Simulation summary

We ran DD-PBE0 on HSE06 geometries on the Nb-Al pair (Nb_Hf–Al_Hf) in monoclinic hafnium oxide (P21/c, monoclinic) (charge -1, spin 1/2, about C1 symmetry, nucleus: O with 2 Hf at 2.04 to 2.11 Å and 1 Nb at 2.06 Å, 2.06 Å from the atom with the most spin) and found that its isotropic ¹⁷O hyperfine coupling a is 0.81 MHz, its axial ¹⁷O hyperfine coupling b (A∥ = a + 2b) is -3.01 MHz, its quadrupole coupling eQVzz/h of ¹⁷O is -1.44 MHz and its net spin on the atom (in its Voronoi cell) is 0.028 electrons.
When the Zn-Ga pair (Zn_Al–Ga_Al) in alpha-alumina (charge +1, spin 1, about C1 symmetry, nucleus: O with 3 Al at 1.89 to 2.03 Å and 1 Zn at 2.23 Å, with the most spin) is calculated with hybrid DFT (HSE06) (remark: HSE06, which gave the structure, may spread the hole too far), the isotropic ¹⁷O hyperfine coupling a is -19.1 MHz, the axial ¹⁷O hyperfine coupling b (A∥ = a + 2b) is -48.6 MHz, the quadrupole coupling eQVzz/h of ¹⁷O is -10.6 MHz, the field-gradient asymmetry η is 0.25, the net spin on the atom (in its Voronoi cell) is 0.600 electrons and the net s spin on the atom (in its PAW sphere) is 0.009 electrons.
When the N-N pair (N_O–N_O) in ordered Hf0.5Zr0.5O2 (Pc, monoclinic) (polar orthorhombic phase, Hf and Zr in alternate (001) planes, charge +1, spin 1/2, on the O site with 1 Hf and 2 Zr at a mean 2.11 Å and the O site with 1 Hf and 2 Zr at a mean 2.11 Å, about C1 symmetry, nucleus: O with 2 Hf at 2.13 to 2.25 Å and 2 Zr at 2.13 to 2.26 Å, 3.13 Å from the atom with the most spin) is calculated with PBEsol on HSE06 geometries, the isotropic ¹⁷O hyperfine coupling a is -4.46 MHz, the axial ¹⁷O hyperfine coupling b (A∥ = a + 2b) is -1.95 MHz, the quadrupole coupling eQVzz/h of ¹⁷O is -0.85 MHz and the net spin on the atom (in its Voronoi cell) is 0.010 electrons.
When the vacancy-vacancy pair (v_O–v_O) in ZrSiO4 (zirconium silicate) (I41/amd, tetragonal) (charge -1, spin 1/2, about C2 symmetry, nucleus: O with 1 Si at 1.62 Å and 2 Zr at 2.12 to 2.32 Å, 2.32 Å from the atom with the most spin, mean of 2 alike) is calculated with PBEsol on HSE06 geometries (remark: this charge is never the stable one), the isotropic ¹⁷O hyperfine coupling a is -2.91 MHz, the axial ¹⁷O hyperfine coupling b (A∥ = a + 2b) is -1.22 MHz, the quadrupole coupling eQVzz/h of ¹⁷O is -2.46 MHz and the net spin on the atom (in its Voronoi cell) is 0.016 electrons.
We ran r2SCAN on HSE06 geometries on an In-on-Zr substitution in m-zirconia (charge +1, spin 1, about C1 symmetry, nucleus: O with 1 In at 2.08 Å and 2 Zr at 2.08 to 2.12 Å, 2.78 Å from the atom with the most spin) (remark: a lower, rearranged state exists; in a test radical the isotropic part was over 25% off the all-electron value) and found that its isotropic ¹⁷O hyperfine coupling a is -7.90 MHz and its axial ¹⁷O hyperfine coupling b (A∥ = a + 2b) is 3.97 MHz.
When Mn on Ti's site in anatase TiO2 (I41/amd) (charge +1, spin 2, about Cs symmetry, nucleus: O with 1 Mn at 1.90 Å and 2 Ti at 1.94 to 1.99 Å, 1.9 Å from the atom with the most spin) is calculated with DD-PBE0 on HSE06 geometries (remark: a lower, rearranged state exists; a state with opposed spins is lower; the ground state is unsure), the isotropic ¹⁷O hyperfine coupling a is -0.11 MHz, the axial ¹⁷O hyperfine coupling b (A∥ = a + 2b) is -2.62 MHz, the quadrupole coupling eQVzz/h of ¹⁷O is 2.88 MHz and the net spin on the atom (in its Voronoi cell) is 0.027 electrons.
When the La-La pair (La_Hf–La_Hf) in zircon-type hafnium silicate (charge 0, spin 1, about C1 symmetry, nucleus: O with 1 Si at 1.60 Å, 1 Hf at 2.11 Å and 1 La at 2.52 Å, 7.0 Å from the atom with the most spin) is calculated with DD-PBE0 on HSE06 geometries (remark: the defect's images may have set the spin's place), the isotropic ¹⁷O hyperfine coupling a is -6.60 MHz, the axial ¹⁷O hyperfine coupling b (A∥ = a + 2b) is -15.3 MHz, the quadrupole coupling eQVzz/h of ¹⁷O is 3.99 MHz and the net spin on the atom (in its Voronoi cell) is 0.178 electrons.
When the O-Sn pair (O_i–Sn_Ga) in monoclinic gallium oxide (charge 0, spin 1/2, on the Ga site with 6 O at a mean 2.00 Å, about C1 symmetry, nucleus: O with 2 Ga at 1.86 to 1.91 Å, 1 Sn at 2.05 Å and 1 O at 2.11 Å, 2.11 Å from the atom with the most spin) is calculated with r2SCAN on HSE06 geometries (remark: this charge is never the stable one; in a test radical the isotropic part was over 25% off the all-electron value), the isotropic ¹⁷O hyperfine coupling a is -50.7 MHz and the axial ¹⁷O hyperfine coupling b (A∥ = a + 2b) is -39.9 MHz.
We ran hybrid DFT (HSE06) on Ti on Mg's site next to a vacancy of Mg in MgO (Fm-3m) (charge -2, spin 1, about C2v symmetry, nucleus: O with 6 Mg at 2.07 to 2.18 Å, 4.7 Å from the atom with the most spin, mean of 4 alike) and found that its isotropic ¹⁷O hyperfine coupling a is -0.32 MHz, its axial ¹⁷O hyperfine coupling b (A∥ = a + 2b) is -0.12 MHz, its quadrupole coupling eQVzz/h of ¹⁷O is 0.26 MHz, its field-gradient asymmetry η is 0.70 and its net spin on the atom (in its Voronoi cell) is 0.001 electrons.
When the vacancy-As pair (v_Ge–As_Ge) in rutile germanium dioxide (charge -2, spin 1/2, about C1 symmetry, nucleus: O with 3 Ge at 1.87 to 1.92 Å, 2.65 Å from the atom with the most spin) is calculated with r2SCAN on HSE06 geometries (remark: in a test radical the isotropic part was over 25% off the all-electron value), the isotropic ¹⁷O hyperfine coupling a is -3.88 MHz and the axial ¹⁷O hyperfine coupling b (A∥ = a + 2b) is -4.86 MHz.